monoclinic HfO2, silicon replacing hafnium next to an oxygen vacancy defect (Si_Hf–Vac_O), charge -1, spin 1/2, on the O site with 3 Hf at a mean 2.08 Å, about C1 symmetry, nucleus: Hf with 6 O at 2.02 to 2.27 Å and 1 Si at 2.75 Å, 2.75 Å from the atom with the most spin | DD-PBE0 on HSE06 geometries (remark: the isotropic part lacks core polarization) | ¹⁷⁷Hf isotropic hyperfine parameter a_iso 42.8 MHz | axial hyperfine constant b of hafnium-177 with A∥ = a + 2b 8.27 MHz